formula  system  functional  remark  switching barrier [meV per 5-atom cell]
monolayer Ga2Se3 in the α-In2Se3 structure  fixed-cell homogeneous polarization reversal path at a biaxial strain of -1%  HSE06 on r2SCAN+rVV10 geometries  not checked against measurements; not at this method's own saddle  40.82
monolayer In2S3 in the α-In2Se3 structure  fixed-cell homogeneous polarization reversal path at a biaxial strain of +1%  DFT-LDA  not checked against measurements  35.21